{"formula": "surface reaction NH3(ads) + O(ads) → NH2(ads) + OH(ads) on Mo/N-terminated β-Mo2N(001)", "xc": "harmonic transition-state theory on optB88-vdW//rev-vdW-DF2", "remark": "the same calculation in rev-vdW-DF2 missed its lab check on barriers; the program warned about an electronic state; a lower minimum lies just before the saddle", "log10 of the site-normalized forward rate constant in s⁻¹ at unit coverages, 200 °C": 10.6, "log10 of the site-normalized forward rate constant in s⁻¹ at unit coverages, 300 °C": 10.8, "log10 of the site-normalized forward rate constant in s⁻¹ at unit coverages, 400 °C": 10.9}
{"formula": "amorphous Al2O3 with 7.2 OH/nm²", "case": "MoCl5 adsorbed on a full inhibitor layer of butylsilane (bound by SiH3(nBu) + H* → SiC4H11* + H2; 2.7 per nm²), A = 1.11 nm² per cell", "xc": "transition-state theory on HSE06-D3(BJ)//r²SCAN+rVV10", "remark": "not checked against measurements; one patch of a glass that a learned potential made; the slab has a lower form; with estimated vibrations", "Arrhenius activation energy Ea,des for desorption of the intact molecule, T = 400 °C [eV]": 1.17, "log10 of the molecular desorption rate constant in s⁻¹ at 250 °C": 7.3, "log10 of the molecular desorption rate constant in s⁻¹ at 400 °C": 9.8, "log10 of the molecular desorption rate constant in s⁻¹ at 550 °C": 11.4}
{"formula": "Si–N bond-breaking reaction between OH⁻ and Si(OH)2-NH in the Si3N4 model ring Si(OH)2NH(SiH2NH) under aqueous conditions", "case": "explicit solvation by 3 further H2O, 1 mol dm⁻³ etchant, by an associative mechanism", "xc": "ωB97M-V/C-PCM//B3LYP-D4", "remark": "this method missed its lab check; ωB97M-V's Si-N barriers are far below those from measured etch rates", "free energy of activation ΔG_act (25 °C, max. rise from reactants or any prior minimum) [kJ/mol]": 41.2, "log10(k_Eyring/s⁻¹) per bond at 25 °C with 1 mol/L etchant": 5.6}
{"formula": "In-doped wurtzite AlN with In on 33.3% of cation sites", "case": "(0001) film, biaxial strain ε = -1%, one Al32In16N48 quasirandom cell, no domain walls", "xc": "r²SCAN+rVV10", "remark": "this method missed its lab check", "d33,f along the film normal [pm/V]": 3.23}
{"formula": "gas-phase dissociation Ta(OMe)2 → Ta(OMe) + OCH3", "xc": "ωB97M-V//ωB97X-D3(BJ)", "remark": "not checked against measurements; a ground state's spin is unsure", "BDE(0 K) [eV]": 5.42}
{"formula": "Ir adatom on Ir(110)", "xc": "RPBE", "remark": "the same calculation in r2SCAN+rVV10 missed its lab check on metal adatoms", "Ead, free-atom reference (negative for exothermic adsorption) [eV]": -5.958}
{"formula": "In in place of one Rh atom 3.7 Å below the Rh(100) surface", "xc": "RPBE on rescaled rev-vdW-DF2 geometries", "remark": "the same calculation in rev-vdW-DF2 missed its lab check on pure metals", "energy change on replacing one rhodium atom with indium drawn from gaseous InH3 less 3/2 H2, the removed atom going to solid rhodium [eV]": -1.86}
{"formula": "[Cu(NH3)6]²⁺ complex in water", "case": "octahedral, one unpaired electron", "xc": "B3LYP-D4/C-PCM with no outer waters", "r(N–H) for the most positive H [Å]": 1.023, "ZPE correction [kJ/mol]": 591.0, "coordination number of copper": 6}
{"formula": "gas-phase reaction YCp2(iBu) → YCp2 + iBu", "xc": "CCSD(T)//PBE0-D3(BJ)", "remark": "not checked against measurements; the program warned about an electronic state", "enthalpy of bond dissociation at 298 K [kJ/mol]": 292.0}
{"formula": "PCl3 adsorbate on a bare germanium (100) substrate, p(2×2) buckled-dimer surface", "case": "intact molecule, surface coverage 0.78 nm^-2", "xc": "ωB97M-V//r²SCAN+rVV10", "remark": "the same calculation in r2SCAN+rVV10 missed its lab check; at best metastable, as a reacted form is lower in r2SCAN+rVV10", "binding energy to the surface (negative if bound) [eV]": -0.87}
{"formula": "amorphous SiO2 with 4.1 OH/nm²", "case": "(tert-butylimido)tris(dimethylamido)tantalum adsorbed, 1.45 nm² surface unit cell, gas-phase pressure of 10 Pa", "xc": "transition-state theory on ωB97M-V//r²SCAN+rVV10", "remark": "not checked against measurements; one patch of a glass that a learned potential made; the slab has a lower form", "log10(θ) at adsorption-desorption equilibrium for the intact molecule, 250 °C, reactions ignored": -3.5}
{"formula": "short-circuited Mo(110)/Pca2_1-Hf0.5Zr0.5O2(001)/Mo(110) heterostructure", "case": "8 cation planes thick, ordered alloy, bcc Mo strained to fit the film, abrupt single-domain model, polarization counted from cubic fluorite, with 1/2 O removed and 1/2 F added for each outermost cation at its top interface, polarized away from the top interface, planes counted from the interface that the polarization points away from", "xc": "r²SCAN+rVV10", "remark": "not checked against measurements", "DOS at the Fermi level in cation layer 7 [per eV per cation]": 0.0084, "DOS at the Fermi level in cation layer 8 [per eV per cation]": 0.18}
{"formula": "gaseous InMe2(Me-amd)", "case": "name: (N,N'-dimethylacetamidinato)dimethylindium", "xc": "PBE0-D3(BJ)//ωB97X-D3(BJ)", "remark": "not checked against measurements", "IE_v [eV]": 7.38, "adiabatic ionization energy [eV]": 7.01}
{"formula": "bare C54-phase TiSi2(001)", "case": "C atom (bonded to O and 2 C, and to Si of the surface) of intact adsorbed hexafluoroacetylacetone (enol), coverage = 0.64/nm2", "xc": "PBEsol ΔSCF on r²SCAN+rVV10 geometries", "remark": "not checked against measurements; the thin slab distorts; the surface is metastable, as it has a lower form", "core-level C 1s binding-energy shift (relative to C bonded to O and 2 C in gaseous Hhfac, 1.31, 1.36 and 1.52 Å from its heavy neighbours, after adding the adsorbate-free surface's work function) [eV]": -3.54}
{"formula": "N-vacancy defect near the interface between Al2O3 and GaN(0001)", "case": "4.1 Å into the GaN from interface 1 (Ga-face (0001) GaN against Al2O3), site bonded to 4 Ga", "xc": "DFT-HSE06", "remark": "one site in one model; this method missed its lab check", "ΔQ between the relaxed geometries of charge states +3 and +1 [amu^½ Å]": 7.7}
{"formula": "silicon-I", "case": "Zn at a substitutional site, charge -1, spin 1/2, about Cs symmetry, nucleus: Si with 4 Si at 2.35 to 2.36 Å, 5.98 Å from the atom with the most spin", "xc": "DFT-HSE06", "atomic spin population (Voronoi partitioning) [electrons]": 0.023, "net s-electron spin within the atom's projector augmented-wave sphere [electrons]": 0.001, "site-projected net spin of p character (PAW sphere) [electrons]": 0.010, "d contribution to the site's PAW-sphere spin magnetisation [electrons]": 0.001}
{"formula": "amorphous gallium-zinc oxide (1:5 Ga:Zn)", "case": "O atom (neighbours Ga at 1.83 Å (which has 4 O), Zn at 1.91 Å (2 O), Zn at 1.95 Å (4 O); 3.79 Å from the defect) at an O vacancy holding one H (charge 0; as H on metal; the missing O was bonded to 4 Zn; nearest metals Zn at 1.7 Å, Zn at 2.1 Å, Zn at 2.2 Å, Zn at 2.7 Å and Ga at 3.2 Å)", "xc": "HSE06 on r²SCAN geometries", "remark": "a learned potential made the glass; it may ionize in a larger cell; this form is never the stable one in HSE06", "s-channel spin population in the atom's projector augmented-wave sphere [electrons]": 0.008, "spin-up minus spin-down p occupancy of the atom's PAW sphere [electrons]": 0.026}
{"formula": "bare monoclinic ZrO2(-111)", "case": "surface Zr atom (bonded to 6 O, and to F of the adsorbate; 1.4 Å below the adsorbate-free surface's top heavy atom) beside intact adsorbed hexafluoroacetylacetone (enol), coverage 0.75 per nm²", "xc": "r²SCAN ΔSCF on r²SCAN+rVV10 geometries", "remark": "its lab check passed, but had no case like this; at best metastable, as a reacted form is lower; less sure for a transition metal in a compound", "Zr 3d5/2 relative binding energy (substrate line set to zero) [eV]": 0.16, "ΔBE_initial(Zr 3d5/2) vs. substrate peak [eV]": 0.10, "screening component of the substrate-referenced zirconium 3d5/2 binding-energy shift [eV]": 0.06}
{"formula": "SiHCl2 adsorbate on a Mo/Si-terminated (110) slab of tetragonal MoSi2", "xc": "rev-vdW-DF2", "remark": "this method missed its lab check", "formation energy referenced to gas-phase HCl, SiH4 and H2 [eV]": -3.06}
{"formula": "6-cation-layer unsupported (112) slab of anatase TiO2 (space group I41/amd)", "case": "εxx = εyy = +2%, clean slab", "xc": "r²SCAN+rVV10", "remark": "not checked against measurements; the k-mesh can miss a band edge", "χ (bulk CBM, two-surface average) [eV]": 5.61}
{"formula": "zinc-blende silicon carbide", "case": "Sr-for-Si substitution", "xc": "DFT-HSE06", "max. stable charge state q [e]": 2}
{"formula": "aqueous equilibrium [Co(H2O)6]²⁺ + C2H4O7P2⁴⁻ ⇌ [Co(C2H4O7P2)(H2O)4]²⁻ + 2 H2O", "case": "ligand, in any protonation state: 1-hydroxyethane-1,1-diphosphonate", "xc": "ωB97M-V/SMD//B3LYP-D4 with no outer waters", "remark": "this method missed its lab check; the method's mean absolute error on like measurements is 8.1 log units", "lg K for complex formation at 25 °C": 28.4, "standard Gibbs free energy change for the reaction at 25 °C [kJ/mol]": -162.0}
{"formula": "bare Ge(001)-2×1 surface", "case": "reaction SiH2Cl2(g) → SiHCl2* + H* (dissociative adsorption; SiHCl2 goes to the Ge atom and H to the Si atom) at the two atoms of one dimer (bare Ge and bare Si), A = 2.56 nm² per surface cell", "xc": "HSE06-D3(BJ)//r²SCAN+rVV10", "remark": "not checked against measurements", "reactant adsorption energy (negative if bound) [eV]": -0.71, "reaction energy relative to the separated reactants [eV]": -2.20}
{"formula": "InGaZnO4 quenched into the amorphous state at 3 K ps⁻¹", "case": "O atom (neighbours Ga at 1.83 Å (which has 4 O), Ga at 1.93 Å (5 O), Zn at 2.04 Å (4 O)), no defects, quench #4, broadening = 1 eV, energy calibrated to expt. ZnO peak", "xc": "r²SCAN with a full core hole", "remark": "such values missed their lab check; a learned potential made the glass", "onset energy of the oxygen K-edge NEXAFS spectrum at the 0.25 Mb level [eV]": 532.24, "center of mass of the O K-edge XAS spectrum between 528 and 548 eV [eV]": 538.66, "oxygen K-edge absorption peak energy (1st of 4 peaks) [eV]": 534.3, "O K-edge absorption peak energy (2nd of 4 peaks) [eV]": 537.6, "O K-edge absorption peak energy (3rd of 4 peaks) [eV]": 539.1, "O K-edge XANES peak energy (peak 4 of 4) [eV]": 545.5}
{"formula": "the gas-phase dissociation SiHBr3 → SiBr3 + H", "xc": "CCSD(T)//ωB97X-D3(BJ)", "remark": "not checked against measurements", "BDE(0 K) [eV]": 3.77}
{"formula": "dipolar dissociation (DD) channel e⁻ + CrCl2 → Cl⁻ + [CrCl]⁺ + e⁻ (gas phase)", "xc": "B2GP-PLYP-D3(BJ)//ωB97X-D3(BJ)", "remark": "not checked against measurements", "0 K thermochemical limit for the reaction [eV]": 8.49}
{"formula": "I/γ-TiAl(110) (Al-terminated)", "case": "in-plane cell area 1.37 nm²", "xc": "r²SCAN+rVV10//rev-vdW-DF2", "remark": "not checked against measurements; the surface itself rearranges; the slab's lower magnetic state isn't used", "adlayer formation energy per adsorbate at 4.4/nm², with gas-phase I2 as the reference state [eV]": -1.57, "adlayer formation energy per adsorbate at 5.1/nm², with gas-phase I2 as the reference state [eV]": -1.55, "adlayer formation energy per adsorbate at 6.6/nm², with gas-phase I2 as the reference state [eV]": -1.57, "adlayer formation energy per adsorbate at 7.3/nm², with gas-phase I2 as the reference state [eV]": -1.49}
{"formula": "HfO2 on (001)-oriented Si", "case": "Hf atom (bonded to 5 O at 2.01 to 2.11 Å; 3.6 Å into the amorphous HfO2 from the interface) in a stack", "xc": "PBEsol ΔSCF on HSE06 geometries", "remark": "atoms' shifts narrowly missed their lab check; one small model of the interface; a final state kept from drawing electrons into an empty level; the frozen core made Hf's shifts 21% too large in test molecules", "ΔBE(Hf 4f) vs. the amorphous HfO2 interior mean [eV]": 0.35, "initial-state shift ΔEB of the Hf 4f level relative to its mean in the interior of the amorphous HfO2 [eV]": 0.37, "final-state term of ΔEB(Hf 4f) relative to the mean line inside the a-HfO2 [eV]": -0.02}
{"formula": "Ta at the coincidence interface of Mo(110) with N-terminated WC-type TaN(0001)", "case": "one solute atom per 1.05 nm², matched at 15:14 surface cells, rotated by 0.4°, TaN strained by 1.4% and -0.7%", "xc": "DFT-r2SCAN", "remark": "not checked against measurements; an idealized interface, with no sites tried inside the TaN; the fracture surfaces are metastable", "free-surface segregation energy of a substitutional solute in bulk molybdenum, segregated to the TaN fracture surface (negative if bound) [eV]": -1.89}
{"formula": "a free-standing (101) film of 6 cation layers cut from tetragonal (P42/nmc) HfO2", "case": "indexed on a 3.6 × 3.6 × 5.2 Å cell, 1×2 cell, bare, doped with 1 Si for Hf per 89 Å² cell, dopants in the outermost cation layer", "xc": "LDA on r²SCAN+rVV10 geometries", "remark": "the same calculation in r2SCAN+rVV10 missed its lab check; the doped film is only metastable", "energy of segregation from the middle of the slab (negative if exothermic) [eV per Si]": 0.072}
{"formula": "amorphous-phase Ga2O3", "case": "O atom (bonded to 4 Ga; 1.89 Å from the defect) at interstitial H (charge +1; as a hydroxyl; nearest metals Ga at 2.3 Å, Ga at 2.4 Å, Ga at 2.5 Å, Ga at 2.7 Å and Ga at 3.1 Å)", "xc": "DFT-r2SCAN", "remark": "not checked against measurements; a learned potential made the glass; without the cell's charged background, about 0.2 eV higher per unit of positive charge; with the core hole its sign may differ", "initial-state O 1s binding energy relative to the average for oxygen in the defect-free film [eV]": 0.13, "initial-state O 1s core-level binding energy shift relative to the same atom in the defect-free structure [eV]": 0.28}
{"formula": "CH3C(C)CH3/TaSi2(10-12) (Si-terminated)", "xc": "RPBE//rev-vdW-DF2", "remark": "the same calculation in rev-vdW-DF2 missed its lab check", "formation energy referenced to gas-phase CH4 and H2 [eV]": 4.23}